First-principles data

Q: What does PET-OMat-S+D3(BJ) (machine-learned potential) give for a nanosheet of rhombohedral Se2 Te1 in R-3m, No. 166 (2-layer slab)?
A: The cleaving energy is 0.3 J m⁻².

Q: What does PET-MAD-S 1.6+D3(BJ) (machine-learned potential) give for a sheet of RaGa2Br6 in R3 (4 layers)?
A: The cleaving energy is 0.2 J m⁻².

Task: estimate the vdW-DF3-opt1 result for a nanosheet of rhombohedral H1 Se2 V1 in R3m, No. 160 (1 layer thick).
Answer: cleaving energy 0.3 J m⁻²

Task: estimate the PET-MAD-S 1.6+D3(BJ) (machine-learned potential) result for a nanosheet of monoclinic Ga5 In1 S1 Se5 in Cm, No. 8 (2-layer slab).
Answer: cleaving energy 0.3 J m⁻²

Q: What does optB88-vdW give for a nanosheet of monoclinic Br3 Pd1 in C2/m, No. 12 (2-layer slab) (remark: doubtful: the cells may differ in a second way, such as a distortion that only some of them made, so their differences needn't come from the stated change)?
A: The cleaving energy is 0.4 J m⁻².

Q: What does r2SCAN+rVV10 give for a nanosheet of monoclinic O3 Pd1 Te1 in P21/m, No. 11 (1 layer thick)?
A: The cleaving energy is 0.8 J m⁻².

Q: What does rVV10 give for a nanosheet of rhombohedral Cl1 Sb1 Se1 in R-3m, No. 166 (1 layer thick)?
A: The cleaving energy is 0.3 J m⁻².

Q: What does rev-vdW-DF2 give for a nanosheet of 1T-tantalum disulfide (5-layer slab)?
A: The cleaving energy is 0.4 J m⁻².

Q: What does SevenNet-0+D3(BJ) (machine-learned potential) give for a nanosheet of monoclinic Pt1 S3 Se1 Sn1 in Cm, No. 8 (2-layer slab)?
A: The cleaving energy is 0.4 J m⁻².

Q: What does rVV10 give for a nanosheet of monoclinic I6 Mg1 Pb2 in C2/m, No. 12 (2-layer slab)?
A: The cleaving energy is 0.2 J m⁻².

Q: What does r2SCAN+rVV10 give for a nanosheet of monoclinic Ge2 S3 Se5 Sn2 in Pm, No. 6 (3-layer slab)?
A: The cleaving energy is 0.3 J m⁻².

Task: estimate the rVV10 result for a sheet of Ga6Te3SeS2 in Cm (2 layers).
Answer: cleaving energy 0.3 J m⁻²